Calculated properties

Hg3SSeTe in P3m1, no. 156
functional: MACE-MPA-0 (machine-learned potential)
formation energy per atom: -0.16 eV atom⁻¹

ScPb2BiO6 in Fm-3m, no. 225
functional: LDA
formation energy per atom: -1.92 eV atom⁻¹

Li2TaNbO6 in P4/m, no. 83
functional: PBEsol
formation energy per atom: -2.62 eV atom⁻¹

cubic CsNbO3
functional: PBE
formation energy per atom: -2.26 eV atom⁻¹

HfO2 in P42/nmc, no. 137
functional: PBE
formation energy per atom: -3.49 eV atom⁻¹
lab value: HfO2 (monoclinic, P21/c): formation enthalpy -1144.7 kJ/mol (298 K)

Sc2PdIn in F-43m, no. 216
functional: r2SCAN
formation energy per atom: -0.49 eV atom⁻¹

AuI in P63mc, no. 186
functional: MACE-MPA-0+D3(BJ) (machine-learned potential)
formation energy per atom: -0.10 eV atom⁻¹
lab value: AuI (P42/ncm): formation enthalpy 0.2 kcal/mol (298 K)

Mn6TeSe5 in R32
functional: MACE-MPA-0 (machine-learned potential)
formation energy per atom: -0.35 eV atom⁻¹

SrLa2TiO6 in R32, no. 155
functional: PBE
remark: doubtful: it includes the strain energy of another functional's geometry
formation energy per atom: -2.93 eV atom⁻¹

Co2Si-type Ni2Ge
functional: SCAN
remark: doubtful: it includes the strain energy of another functional's geometry
formation energy per atom: -0.31 eV atom⁻¹
lab value: formation enthalpy -111 kJ/mol, or -0.383 eV/atom

Hf3ZrTi2N6 in P-1
functional: PBEsol
remark: doubtful: it relaxed to a cell whose proportions differ from the given one's by over 8%
formation energy per atom: -1.87 eV atom⁻¹

Ca4SbB3O10 in Cm
functional: PBE
formation energy per atom: -2.64 eV atom⁻¹

Ga5ScN6 in Cm, no. 8
functional: vdW-DF-C09
formation energy per atom: -1.00 eV atom⁻¹

SnSi3O8 in Immm
functional: PBE+D3
remark: doubtful: it includes the strain energy of another functional's geometry
formation energy per atom: -2.34 eV atom⁻¹

InGaPAs in Pmm2, no. 25
functional: PBE+D3(BJ)
remark: doubtful: it includes the strain energy of another functional's geometry
formation energy per atom: -0.24 eV atom⁻¹

stannite-type Cu2ZnSiS4
functional: MACE-MPA-0 (machine-learned potential)
formation energy per atom: -0.56 eV atom⁻¹

AlGaN2 in R-3m, no. 166
functional: optB88-vdW
formation energy per atom: -0.80 eV atom⁻¹

Pb4C3Ge in P63mc, no. 186
functional: LDA
formation energy per atom: 1.25 eV atom⁻¹

K2TaNbO6 in Pmm2, no. 25
functional: WC
remark: doubtful: it includes the strain energy of another functional's geometry
formation energy per atom: -2.85 eV atom⁻¹

SrHgBi in P63/mmc, no. 194
functional: PBE
formation energy per atom: -0.53 eV atom⁻¹

BaSrMn3F10 in C2/m, no. 12
functional: PBE+U
formation energy per atom: -3.42 eV atom⁻¹

Sn2ZrTiO6 in Fm-3m, no. 225
functional: PBEsol
formation energy per atom: -2.35 eV atom⁻¹

Bi4SbO4Br in C2/m
functional: MACE-MPA-0 (machine-learned potential)
formation energy per atom: -1.01 eV atom⁻¹

Hf2CrCN2 in I4/mmm, no. 139
functional: MACE-MPA-0 (machine-learned potential)
remark: not the ground state
formation energy per atom: -1.20 eV atom⁻¹

TiNbCo3Al3 in R-3m, no. 166
functional: r2SCAN
formation energy per atom: -0.21 eV atom⁻¹

BaCdPF in P4/nmm, no. 129
functional: RPBE
formation energy per atom: -1.77 eV atom⁻¹

GeSnS4 in I-4, no. 82
functional: MACE-MPA-0 (machine-learned potential)
formation energy per atom: -0.33 eV atom⁻¹

RuCo in Pm-3m, no. 221
functional: BLYP
remark: doubtful: it includes the strain energy of another functional's geometry
formation energy per atom: 0.42 eV atom⁻¹

SnSi3C2Ge2 in P3m1, no. 156
functional: LDA
remark: doubtful: it includes the strain energy of another functional's geometry
formation energy per atom: 0.19 eV atom⁻¹

Rb2IBr in P4/mmm, no. 123
functional: SevenNet-0 (machine-learned potential)
formation energy per atom: -1.70 eV atom⁻¹

Ag3Sn in Pm-3m, no. 221
functional: WC
formation energy per atom: -0.02 eV atom⁻¹
lab value: Ag3Sn (ε, Pmmn): formation enthalpy -0.0433 eV/atom (298 K, nominal composition Ag0.744Sn0.256, tin solution calorimetry)

Na4CrPtF12 in R-3m, no. 166
functional: r2SCAN
remark: doubtful: it includes the strain energy of another functional's geometry
formation energy per atom: -2.50 eV atom⁻¹